Calculated properties

Q: What does ωB97M-V/SMD//B3LYP-D4 with no outer waters give for [Ga(HO2)2(H2O)4]⁺ dissolved in water (octahedral, singlet, ligand bound by 2 O, protonated at O ×2; ligand, in any protonation state: peroxide)?
A: The WBI(Ga–O_ligand) is 0.56, the smallest Wiberg bond order among the Ga–OH2 bonds is 0.34 and the greatest Ga–Ow Wiberg index among the water ligands is 0.35.

Q: What does ωB97M-V/SMD//B3LYP-D4 with no outer waters give for [Ga(NO2)(H2O)5]2+ (solvent: water) (octahedral, singlet, ligand bound by 1 O; ligand, in any protonation state: nitrite)?
A: The WBI(Ga–O_ligand) is 0.47, the smallest Wiberg bond order among the Ga–OH2 bonds is 0.38 and the greatest Ga–Ow Wiberg index among the water ligands is 0.40.

Q: What does ωB97M-V/SMD//B3LYP-D4 with no outer waters give for [Ga(H3SiO4)(OH)(H2O)4]⁺ dissolved in water (octahedral, singlet, ligand bound by 1 O, protonated at O ×3; ligand, in any protonation state: silicate)?
A: The WBI(Ga–O_ligand) is 0.56, the WBO(Ga–OH) is 0.66, the smallest Wiberg bond order among the Ga–OH2 bonds is 0.32 and the greatest Ga–Ow Wiberg index among the water ligands is 0.33.